{"formula": "wurtzite AlN co-doped with Mg (8.33% of cation sites) and Si (8.33% of cation sites)", "case": "stress-free, one quasi-random Al40Mg4Si4N48 cell", "xc": "r²SCAN+rVV10", "remark": "this method missed its lab check", "electromechanical coupling kt² [%]": 6.9}
{"formula": "Si dangling bond back-bonded to two Si and one O near the HfO2/Si(001) interface", "case": "0.6 Å into the Si from interface 2, the lower (001) face of Si against HfO2, total charge 0, reaction: Si-H → bare Si + H in a nearby bond", "xc": "RPBE", "remark": "one path at one site in one model; the same calculation in HSE06 missed its lab check", "forward barrier [eV]": 2.43, "reverse barrier [eV]": 0.41, "reaction energy (final less initial state) [eV]": 2.02}